With PBEsol + transition-state theory with r2SCAN vibrations, we obtain for Al3V (space group I4/mmm) (0.2 at.% excess Al, D022 structure) (remark: the same calculation in r2SCAN missed its lab check on diffusion in compounds; a lower path may exist; uses lower magnetic states in which it wasn't relaxed) a diffusion activation energy Q of V in the c direction at 300 °C (net atomic transport, not tracer) of 4.78 eV, a log10 of the mass-transport (non-tracer) diffusion coefficient of V along the c axis in cm²/s at 100 °C of -64.2, a log10 of the mass-transport (non-tracer) diffusion coefficient of V along the c axis in cm²/s at 300 °C of -41.7 and a log10 of the mass-transport (non-tracer) diffusion coefficient of V along the c axis in cm²/s at 400 °C of -35.5.